Calculated properties

lacunar spinel Mo4AlS8 [#216] was studied in HISS, where its largest atomic spin magnetic moment equals 0.215 Bohr magnetons.

Gold substituting for magnesium in cubic Mg2Ge (substituted fraction x = 1/16) was studied in r²SCAN+D3(BJ)-ATM (remark: doubtful: the moment doesn't fit the electron count, so bands are partly filled on this k-mesh), where its net μ_spin per cell equals 0.777 Bohr magnetons and its largest atomic spin magnetic moment equals 0.073 Bohr magnetons.

Within r²SCAN+SOC, bismuth substituting for silicon (next to 1 Ir, 7 Nb and 1 Si) in Nb2IrSi2 [#12] (substituted fraction x = 1/12) is found to have a density of electronic states g(E) within roughly 0.4 eV on either side of the Fermi level of 0.465 states/eV per atom.

Within HSEsol+SOC, the (101) face of PtIn2 [#140] (10.6 Å thick film) (remark: doubtful) is found to have a density of electronic states g(E) within roughly 0.2 eV on either side of the Fermi level of 0.384 states/eV per atom.